Calculated properties

Formula  Case  Theory  Remark  Harmonic free energy of adsorption at 10 Pa and 200 °C [eV]  Harmonic free energy of adsorption at 10 Pa and 300 °C [eV]  Harmonic free energy of adsorption at 10 Pa and 400 °C [eV]
Al(hfac)I2 adsorbed on Al/Cu-terminated η2-CuAl(001) (axes b < c < a)  hfac: hexafluoroacetylacetonate  RPBE//rev-vdW-DF2  the same calculation in rev-vdW-DF2 missed its lab check on binding energies  0.71  1.03  1.34